r2SCAN meta-GGA run on HfVGaN (P-3m1) finished: principal EFG component Vzz at the Hf site = 6.52 ×10²¹ V/m², asymmetry parameter of the electric field gradient at Hf = 0.00, size of the Hf NMR quadrupolar coupling CQ = 532 MHz, highest NQR transition frequency for Hf = 114 MHz, principal EFG component Vzz at the V site = 1.00 ×10²¹ V/m², asymmetry parameter of the electric field gradient at V = 0.00